Simulation summary

| Compound | Symmetry | Functional | Remark | Mixing energy relative to LaFeSi2 and LaFeGe2 in the P21/m structure [meV/atom] |
|---|---|---|---|---|
| ordered LaFeSi0.5Ge1.5 | Pm, monoclinic | HSE06 | doubtful: it includes the strain energy of another functional's geometry | -31.91 |
| ordered LaFeSi0.75Ge1.25 | Cm, monoclinic | HISS | doubtful: it includes the strain energy of another functional's geometry | -12.30 |